rev-vdW-DF2 predicts that Hf4SnS3Se7 (P3m1) (+1.6% uniaxial strain along [1-100]) has an E<sub>strain</sub> of 2.099 meV per atom and a uniaxial normal stress (compression negative) of 1.784 GPa.
PBEsol predicts that trigonal BaZn<sub>2</sub>As<sub>2</sub> (P-3m1) (+2% biaxial strain in the (0001) plane, other dimensions held) has an E<sub>strain</sub> of 6.965 meV per atom and a mean in-plane stress σ<sub>∥</sub> (positive = tensile) of 2.420 GPa.